trigonal LuCo2Al2 (P-3m1, #164) by r2SCAN -> mass density 7.07 g/cm³, ΔE vs. competing phases 271 meV/atom, cohesive energy per atom 4.38 eV atom⁻¹, electronic density of states at the Fermi level N(E_F) 0.48 per eV per atom